Calculated properties

M'-lutetium orthotantalate, (100)-plane biaxial strain: +2%; r²SCAN; maximum distance from Lu to its first-shell neighbors 2.699 Å; out-of-plane strain normal to (100) -1.132 %
orthorhombic LuSe2 (No. 59); GGA-PBEsol; maximum distance from Lu to its first-shell neighbors 2.963 Å
monoclinic Sr2LuBiO6 (No. 12), (010)-plane biaxial strain: -0.8%; HSE; maximum distance from Lu to its first-shell neighbors 2.196 Å; out-of-plane strain normal to (010) 0.562 %